Relaxed structures from a DFT study of the aqueous equilibrium [Co(CH2N5)2(H2O)4] ⇌ [Co(CH2N5)2(OH)(H2O)]⁻ + 2 H2O + H⁺; ligand, in any protonation state: 5-aminotetrazolate

They can include metastable forms and fragments. Learned potentials proposed many of the starting structures.

A dissolved species (2 C, 1 Co, 9 H, 10 N and 3 O atoms, charge -1, quartet), relaxed in B3LYP-D4 in a continuum of water:
25
pbc="F F F"
Co -1.092 -0.665 -0.726
N 3.436 1.294 -2.847
C 2.131 1.207 -2.427
N 1.558 0.097 -1.947
N 0.32 0.498 -1.61
N 0.155 1.769 -1.865
N 1.28 2.255 -2.385
H 3.852 0.417 -3.15
H 3.632 2.068 -3.477
N -1.218 0.429 4.502
C -0.906 -0.213 3.328
N -1.43 0.088 2.133
N -0.79 -0.739 1.289
N 0.067 -1.488 1.929
N 0.023 -1.188 3.225
H -1.016 -0.1 5.346
H -2.131 0.876 4.52
O 0.648 -2.269 -0.76
O -2.368 1.079 -0.372
O -2.266 -1.807 -1.69
H 1.314 -1.665 -1.157
H 0.83 -2.266 0.201
H -2.291 1.155 0.603
H -1.862 1.828 -0.737
H -1.874 -2.66 -1.925

A dissolved species (2 C, 1 Co, 7 H, 10 N and 2 O atoms, charge -1, quartet), relaxed in B3LYP-D4 in a continuum of water:
22
pbc="F F F"
Co -0.169 -0.404 -0.811
N 1.364 2.454 -1.775
C 0.972 2.394 -0.466
N 0.315 1.349 0.075
N 0.068 1.697 1.358
N 0.55 2.881 1.569
N 1.126 3.362 0.448
H 2.108 3.116 -1.976
H 1.465 1.538 -2.224
N 0.203 -1.01 2.689
C -0.299 -1.982 1.868
N -0.459 -1.861 0.534
N -0.928 -3.063 0.11
N -1.033 -3.848 1.132
N -0.65 -3.214 2.26
H 0.09 -0.041 2.374
H 0.019 -1.152 3.678
O -2.091 -0.172 -1.566
O 1.141 -0.469 -2.197
H -2.52 -0.981 -1.892
H 0.934 -1.082 -2.917
H -2.203 0.488 -2.271

A dissolved species (2 C, 1 Co, 7 H, 10 N and 2 O atoms, charge -1, quartet), relaxed in B3LYP-D4 in a continuum of water:
22
pbc="F F F"
Co -0.799 -0.155 -0.95
N -0.129 0.667 2.471
C -0.843 -0.418 2.171
N -1.149 -0.884 0.947
N -1.916 -1.989 1.122
N -2.095 -2.226 2.363
N -1.437 -1.261 3.045
H 0.417 1.14 1.729
H 0.11 0.844 3.443
N 1.907 0.335 -2.965
C 1.952 0.948 -1.741
N 2.941 1.734 -1.289
N 2.535 2.145 -0.072
N 1.369 1.647 0.202
N 0.961 0.88 -0.833
H 2.81 0.183 -3.405
H 1.267 -0.464 -3.009
O -0.267 -1.51 -2.236
O -2.196 1.09 -1.415
H -1.43 -1.242 4.065
H -0.926 -2.2 -2.394
H -3.082 0.736 -1.249

A dissolved species (2 C, 1 Co, 9 H, 10 N and 3 O atoms, charge -1, quartet), relaxed in B3LYP-D4 in a continuum of water:
25
pbc="F F F"
Co -1.033 -0.872 -0.633
N 1.998 2.85 -2.975
C 1.569 1.613 -2.559
N 0.406 1.38 -1.938
N 0.45 0.064 -1.668
N 1.566 -0.464 -2.092
N 2.304 0.485 -2.665
H 2.706 2.834 -3.705
H 1.259 3.526 -3.153
N -0.546 0.419 4.527
C -0.442 -0.308 3.366
N -1.005 0.034 2.2
N -0.581 -0.919 1.352
N 0.19 -1.778 1.962
N 0.303 -1.428 3.241
H -0.361 -0.107 5.378
H -1.371 1.009 4.594
O 0.434 -2.714 -0.73
O -1.951 1.094 -0.304
O -2.448 -1.849 -1.442
H 1.169 -2.266 -1.196
H 0.691 -2.72 0.214
H -1.783 1.209 0.655
H -1.304 1.671 -0.762
H -2.22 -2.762 -1.666

A dissolved species (2 C, 1 Co, 9 H, 10 N and 3 O atoms, charge -1, quartet), relaxed in B3LYP-D4 in a continuum of water:
25
pbc="F F F"
Co -0.738 -0.218 0.939
N -0.759 1.496 -4.123
C -0.884 0.644 -3.053
N -0.748 1.005 -1.771
N -0.884 -0.15 -1.097
N -1.087 -1.145 -1.916
N -1.095 -0.685 -3.165
H -0.94 2.476 -3.92
H -1.202 1.176 -4.98
N 2.224 1.129 2.288
C 2.163 -0.215 2.047
N 1.075 -0.858 1.578
N 1.42 -2.169 1.545
N 2.635 -2.296 1.967
N 3.145 -1.092 2.295
H 3.16 1.521 2.338
H 1.549 1.696 1.775
O -2.234 -0.067 2.108
O -1.143 -2.532 0.584
O -0.275 1.937 0.791
H -0.405 2.053 -0.179
H -0.231 -2.804 0.833
H -2.669 -0.912 2.289
H -1.15 -2.506 -0.393
H -0.924 2.515 1.221

A dissolved species (2 C, 1 Co, 7 H, 10 N and 2 O atoms, charge -1, quartet), relaxed in B3LYP-D4 in a continuum of water:
22
pbc="F F F"
Co -0.922 0.475 0.679
N -2.59 -2.424 0.045
C -1.667 -2.048 -0.894
N -1.396 -2.696 -2.036
N -0.468 -1.942 -2.657
N -0.193 -0.895 -1.943
N -0.934 -0.922 -0.814
H -2.827 -3.412 0.047
H -2.432 -2.017 0.972
N 2.022 0.853 -1.329
C 2.029 1.231 -0.052
N 1.03 1.119 0.843
N 1.473 1.661 2.004
N 2.667 2.091 1.879
N 3.043 1.838 0.605
H 1.252 0.256 -1.682
H 2.883 0.91 -1.864
O -1.513 -0.653 2.146
O -2.029 1.952 0.124
H 3.972 2.09 0.265
H -1.518 -0.221 3.012
H -1.881 2.751 0.65

A dissolved species (2 C, 1 Co, 9 H, 10 N and 3 O atoms, charge -1, quartet), relaxed in B3LYP-D4 in a continuum of water:
25
pbc="F F F"
Co -0.629 -0.037 -0.76
N 0.202 1.885 2.069
C 0.527 2.393 0.827
N 0.277 1.739 -0.321
N 0.721 2.55 -1.305
N 1.183 3.639 -0.773
N 1.083 3.581 0.571
H 0.488 0.899 2.181
H 0.525 2.468 2.839
N 0.563 -3.342 -0.925
C 0.751 -2.636 0.236
N 0.341 -1.37 0.436
N 0.781 -1.041 1.674
N 1.419 -2.051 2.174
N 1.423 -3.081 1.305
H -0.241 -3.065 -1.484
H 0.657 -4.35 -0.832
O -2.05 0.434 1.093
O -2.219 -0.552 -1.684
O 0.592 -0.03 -2.575
H -1.536 1.055 1.653
H -2.799 0.954 0.766
H -2.986 -0.689 -1.11
H 0.812 0.919 -2.671
H 0.115 -0.273 -3.384

A dissolved species with 12 outer waters (2 C, 1 Co, 33 H, 10 N and 15 O atoms, charge -1, quartet), relaxed in B3LYP-D4 in a continuum of water:
61
pbc="F F F"
Co -0.571 -0.214 -0.335
N -1.91 0.954 -5.414
C -1.508 0.233 -4.327
N -1.351 0.742 -3.099
N -0.917 -0.287 -2.358
N -0.804 -1.36 -3.091
N -1.164 -1.073 -4.339
H -2.461 1.79 -5.198
H -2.263 0.406 -6.194
N 2.132 1.45 1.218
C 2.269 0.127 0.898
N 1.336 -0.625 0.28
N 1.838 -1.878 0.262
N 2.995 -1.877 0.834
N 3.31 -0.64 1.249
H 3.009 1.951 1.403
H 1.459 1.96 0.645
O -2.031 -0.449 0.935
O -0.592 -2.628 -0.673
O -0.505 1.903 -0.034
H -1.131 2.375 -0.633
H 0.344 -2.763 -0.404
H -2.463 -1.323 0.911
H -0.595 -2.596 -1.654
H -0.882 2.044 0.874
O -1.694 1.842 2.414
H -1.962 0.956 2.072
H -0.926 1.657 2.994
O 4.897 0.29 3.355
H 4.23 0.362 4.077
H 4.404 -0.134 2.607
O -1.132 -2.929 -6.412
H -1.163 -2.274 -5.664
H -1.968 -3.413 -6.348
O -2.893 -3.24 0.675
H -2.031 -3.177 0.202
H -2.689 -3.687 1.509
O 4.738 2.706 2.053
H 4.587 3.414 2.696
H 4.866 1.888 2.598
O -0.473 -1.371 3.046
H 0.134 -2.012 2.645
H -1.031 -1.046 2.294
O 0.727 1.004 3.714
H 0.375 0.101 3.509
H 1.225 1.257 2.902
O -3.977 1.175 -0.067
H -4.6 0.603 -0.538
H -3.28 0.558 0.294
O -2.487 2.804 -1.76
H -3.124 2.303 -1.195
H -2.061 2.087 -2.312
O 2.913 0.514 5.318
H 3.032 1.28 5.899
H 2.098 0.716 4.793
O -3.489 3.382 -4.35
H -3.257 3.266 -3.401
H -4.44 3.203 -4.394
O 4.675 -4.101 1.152
H 4.06 -3.333 1.027
H 4.174 -4.87 0.844

A dissolved species with 12 outer waters (2 C, 1 Co, 33 H, 10 N and 15 O atoms, charge -1, quartet), relaxed in B3LYP-D4 in a continuum of water:
61
pbc="F F F"
Co -1.193 -0.695 -0.615
N -3.07 1.077 -5.284
C -2.575 0.217 -4.343
N -2.257 0.555 -3.086
N -1.757 -0.582 -2.567
N -1.774 -1.546 -3.441
N -2.281 -1.08 -4.579
H -3.528 1.91 -4.922
H -3.56 0.643 -6.062
N 1.579 1.112 0.525
C 1.739 -0.212 0.226
N 0.756 -1.029 -0.193
N 1.318 -2.259 -0.283
N 2.557 -2.188 0.061
N 2.87 -0.915 0.391
H 2.431 1.688 0.527
H 0.775 1.55 0.072
O -2.612 -0.891 0.694
O -1.197 -3.007 -1.073
O -1.205 1.471 -0.528
H -1.647 1.717 -1.364
H -0.242 -3.171 -0.903
H -2.989 -1.786 0.777
H -1.306 -2.98 -2.044
H -1.823 1.724 0.202
O 4.62 -0.465 2.604
H 4.052 -0.077 3.312
H 4.013 -0.635 1.845
O 0.706 0.806 3.243
H 0.989 1.008 2.321
H 0.007 1.471 3.46
O -4.588 0.218 -0.993
H -3.934 -0.18 -0.371
H -4.036 0.546 -1.724
O -3.243 -3.741 0.631
H -2.525 -3.624 -0.032
H -4.027 -3.972 0.112
O -0.981 -1.43 2.937
H -1.543 -1.199 2.163
H -0.371 -0.666 3.037
O -1.412 2.45 3.778
H -1.985 2.154 3.028
H -1.258 3.394 3.621
O -2.86 1.545 1.648
H -2.894 0.567 1.431
H -3.763 1.875 1.528
O 6.018 1.47 1.381
H 5.585 0.767 1.941
H 6.825 1.737 1.843
O -2.602 -2.625 -6.868
H -2.505 -2.08 -6.041
H -3.449 -3.083 -6.762
O 3.048 0.646 4.6
H 2.168 0.766 4.157
H 3.353 1.543 4.801
O 3.858 2.997 0.631
H 3.642 3.628 1.333
H 4.671 2.536 0.947
O 5.26 0.05 -0.958
H 5.695 0.582 -0.262
H 4.461 -0.296 -0.505

A dissolved species with 12 outer waters (2 C, 1 Co, 31 H, 10 N and 14 O atoms, charge -1, quartet), relaxed in B3LYP-D4 in a continuum of water:
58
pbc="F F F"
Co -0.59 0.085 -0.687
N 1.546 2.547 -1.609
C 0.851 2.742 -0.44
N -0.088 1.904 0.031
N -0.574 2.486 1.15
N 0.037 3.61 1.338
N 0.938 3.813 0.358
H 2.439 3.051 -1.666
H 1.6 1.555 -1.876
N -0.548 0.02 2.867
C -0.998 -1.07 2.179
N -1.067 -1.169 0.837
N -1.501 -2.425 0.586
N -1.673 -3.04 1.71
N -1.372 -2.234 2.734
H -0.715 0.926 2.413
H -0.759 0.016 3.872
O -2.282 0.106 -1.804
O 0.947 -0.293 -1.793
H -2.481 -0.842 -2.033
H 0.755 -0.985 -2.45
H -2.175 0.599 -2.667
O 2.464 -1.552 -0.091
H 3.377 -1.6 -0.411
H 1.949 -1.022 -0.788
O -1.601 -2.762 5.426
H -2.512 -3.037 5.606
H -1.553 -2.643 4.436
O -1.098 -0.08 5.823
H -1.338 -1.038 5.782
H -1.925 0.375 6.04
O 4.065 4.208 -1.732
H 3.664 4.87 -1.117
H 4.115 4.66 -2.587
O -2.461 -2.568 -2.121
H -2.193 -2.691 -1.182
H -1.623 -2.709 -2.619
O 2.785 5.811 0.109
H 2.055 5.135 0.233
H 2.352 6.585 -0.282
O 0.896 -3.744 -0.75
H 0.056 -3.513 -0.314
H 1.517 -3.035 -0.457
O 2.334 0.058 2.206
H 2.363 -0.514 1.407
H 1.397 0.039 2.494
O -1.95 1.464 -4.08
H -1.302 2.202 -3.931
H -1.529 0.892 -4.74
O -0.233 3.52 -3.59
H 0.274 3.781 -4.374
H 0.446 3.208 -2.938
O 0.103 -2.799 -3.195
H 0.469 -3.23 -2.38
H 0.355 -3.374 -3.932
O -2.631 -5.672 1.983
H -2.301 -4.746 1.863
H -3.079 -5.882 1.15

A dissolved species with 12 outer waters (2 C, 1 Co, 31 H, 10 N and 14 O atoms, charge -1, quartet), relaxed in B3LYP-D4 in a continuum of water:
58
pbc="F F F"
Co -0.649 -0.282 -0.614
N 1.29 2.233 -1.831
C 0.825 2.379 -0.547
N -0.023 1.526 0.057
N -0.265 2.045 1.277
N 0.395 3.151 1.392
N 1.089 3.404 0.27
H 2.162 2.744 -2.022
H 1.328 1.251 -2.124
N -0.168 -0.519 2.893
C -1.053 -1.373 2.281
N -1.327 -1.377 0.963
N -2.175 -2.411 0.776
N -2.382 -2.995 1.908
N -1.7 -2.375 2.884
H -0.176 0.435 2.515
H -0.233 -0.529 3.91
O -2.298 -0.262 -1.806
O 0.887 -0.733 -1.669
H -2.484 -1.213 -2.03
H 0.816 -1.633 -2.035
H -2.193 0.223 -2.674
O 3.097 -0.427 -0.287
H 3.159 0.52 -0.093
H 2.259 -0.529 -0.844
O -0.699 3.334 -3.52
H -0.266 3.753 -4.28
H 0.043 2.992 -2.957
O 3.766 3.849 -2.29
H 3.528 4.494 -1.58
H 3.723 4.358 -3.114
O 0.238 -3.524 -2.125
H 0.507 -3.711 -1.189
H 0.608 -4.248 -2.652
O -1.871 -3.182 5.546
H -1.821 -2.879 4.601
H -2.695 -2.802 5.883
O -2.056 1.056 -4.116
H -1.549 1.894 -3.954
H -1.511 0.548 -4.737
O 2.185 -1.906 1.824
H 2.55 -1.328 1.107
H 1.492 -1.364 2.258
O -2.502 -2.961 -1.959
H -2.526 -2.908 -0.973
H -1.568 -3.215 -2.14
O 2.94 5.388 -0.152
H 2.218 4.726 0.045
H 2.478 6.203 -0.401
O 0.958 -3.957 0.481
H 1.371 -3.2 0.973
H 0.192 -4.218 1.015
O 0.449 4.869 3.605
H 1.145 5.511 3.4
H 0.433 4.261 2.823
O -4.067 -5.197 2.361
H -3.479 -4.423 2.176
H -4.396 -5.468 1.491

A dissolved species with 12 outer waters (2 C, 1 Co, 35 H, 10 N and 16 O atoms, charge -1, quartet), relaxed in B3LYP-D4 in a continuum of water:
64
pbc="F F F"
Co -0.686 0.154 0.589
N 0.555 2.496 -4.102
C 0.13 1.492 -3.271
N -0.156 1.647 -1.971
N -0.455 0.41 -1.545
N -0.359 -0.437 -2.522
N 0.007 0.202 -3.638
H 0.304 3.437 -3.81
H 0.412 2.329 -5.094
N 1.842 2.514 1.712
C 2.244 1.341 1.11
N 1.419 0.357 0.72
N 2.217 -0.607 0.23
N 3.453 -0.229 0.335
N 3.517 0.993 0.881
H 2.537 3.256 1.659
H 0.916 2.824 1.405
O -2.659 -0.126 0.648
O -0.257 -2.041 0.459
O -0.877 2.416 0.542
H -0.563 2.511 -0.392
H 0.704 -2.048 0.288
H -3.012 -0.755 -0.006
H -0.667 -2.467 -0.335
H -1.844 2.576 0.475
O -0.75 0.158 2.804
H -0.211 0.777 3.356
H -1.686 0.213 3.112
O 5.917 2.331 1.312
H 5.059 1.847 1.18
H 6.208 2.078 2.2
O -3.89 -1.637 -1.609
H -3.062 -2.126 -1.798
H -3.787 -0.764 -2.05
O 0.922 1.749 4.272
H 1.348 2.131 3.465
H 0.492 2.5 4.708
O -3.742 1 -2.638
H -3.696 1.499 -1.788
H -2.907 1.199 -3.089
O 1.985 -1.588 -4.644
H 1.277 -0.934 -4.449
H 2.252 -1.909 -3.753
O -3.557 2.155 -0.106
H -3.291 1.228 0.24
H -4.373 2.398 0.355
O -3.463 -0.104 3.149
H -3.446 -1.034 3.463
H -3.281 -0.171 2.163
O -3.145 -2.828 3.862
H -3.191 -3.041 4.805
H -2.177 -2.817 3.648
O -0.494 -2.574 3.181
H -0.439 -2.697 2.21
H -0.482 -1.592 3.238
O -1.366 -2.854 -1.879
H -1.056 -3.616 -2.39
H -0.93 -2.043 -2.273
O 2.666 -2.501 -2.071
H 2.251 -1.923 -1.402
H 3.624 -2.396 -1.877
O 5.233 -1.851 -1.079
H 5.758 -1.295 -1.674
H 4.712 -1.214 -0.523

A dissolved species with 12 outer waters (2 C, 1 Co, 35 H, 10 N and 16 O atoms, charge -1, quartet), relaxed in B3LYP-D4 in a continuum of water:
64
pbc="F F F"
Co -1.556 0.188 1.019
N -0.691 1.282 -4.3
C -0.911 0.603 -3.134
N -1.056 1.175 -1.929
N -1.178 0.141 -1.085
N -1.123 -0.988 -1.727
N -0.95 -0.741 -3.029
H -0.969 2.259 -4.292
H -0.925 0.784 -5.164
N 0.624 1.088 3.541
C 1.089 0.117 2.687
N 0.396 -0.393 1.655
N 1.197 -1.332 1.115
N 2.3 -1.39 1.802
N 2.273 -0.501 2.798
H 1.328 1.432 4.191
H 0.126 1.845 3.069
O -3.442 0.878 0.755
O -2.146 -1.926 0.623
O -0.819 2.262 1.254
H 0.065 2.322 0.799
H -1.638 -2.611 1.122
H -4.002 0.237 0.29
H -1.812 -1.992 -0.301
H -1.432 2.789 0.696
O -2.036 0.011 3.204
H -1.3 0.359 3.742
H -2.81 0.6 3.378
O -4.874 -1.788 0.115
H -4.972 -2.121 -0.789
H -3.926 -1.935 0.332
O -0.399 -3.676 1.792
H 0.31 -3.105 1.431
H -0.325 -4.509 1.303
O -4.308 1.519 3.095
H -4.188 2.474 3.201
H -4.055 1.318 2.126
O 4.759 0.153 -0.612
H 4.891 -0.654 -0.064
H 3.854 0.041 -0.979
O 1.577 2.325 -0.017
H 2.419 2.337 0.498
H 1.654 1.519 -0.57
O -0.947 -2.519 -5.101
H -0.959 -1.927 -4.291
H -1.734 -3.078 -5.022
O 4.109 2.221 1.132
H 4.24 1.852 2.034
H 4.408 1.499 0.528
O -2.749 3.055 -0.617
H -2.133 2.605 -1.239
H -3.157 2.273 -0.14
O -1.261 -0.371 -6.8
H -2.194 -0.306 -7.05
H -1.2 -1.198 -6.261
O 2.087 -0.121 -1.376
H 1.763 -0.386 -2.25
H 1.68 -0.746 -0.742
O 4.862 -2.124 1.017
H 3.918 -1.999 1.299
H 4.865 -2.941 0.497
O 4.428 0.996 3.649
H 5.246 0.477 3.661
H 3.708 0.344 3.433
